Compound & Space group & System & Theory & Result \\
\hline
In3Al2P2Sb3 & R3m & - & PET-OMAD-S (machine-learned potential) & formation energy from the elements -0.1 eV/atom \\
BaRu$_{2}$Sn & R$\bar{3}$m & - & SCAN+rVV10 & net magnetic moment μ 0.4 μB/atom \\
HfN$_{6}$Ti$_{5}$ & P$\bar{3}$m1 & - & DFT-LDA & calculated band gap 0.0 eV \\
Al$_{3}$SnZn$_{2}$ & P4/mmm & - & r2SCAN+SOC & volume per atom 17 Å³ per atom \\
Cu$_{3}$PSe$_{4}$ (copper selenophosphate) & P$\bar{4}$3m & - & PET-MAD-S 1.6 (machine-learned potential) & formation energy from the elements -0.2 eV/atom \\
GeSi$_{3}$ & P$\bar{4}$m2 & +1.5% biaxial strain in (001), no Poisson relaxation & GFN1-xTB (tight binding) & calculated direct band gap 0.407 eV \\
B1 hafnium mononitride & - & +2% biaxial strain in (111), no Poisson relaxation & DFT-LDA & average DOS within approximately ±0.2 eV of the Fermi level 0.302 states/eV per atom; average Fermi velocity 10.81 10⁵ m/s; E$_{strained}$ − E$_{unstrained}$ 18.08 meV/atom; ⟨σ$_{∥}$⟩ (tension positive) 12.87 GPa \\
As$_{3}$Cd$_{4}$Cs & P4/mmm & - & GW (G₀W₀@r2SCAN) & calculated band gap 0.7 eV \\